Simulation summary

BaBeF4 (I41/a) by r2SCAN → occupied Ba p-band center -8.35 eV, offset of the lower fluorine p-band edge above the upper barium p-band edge 4.06 eV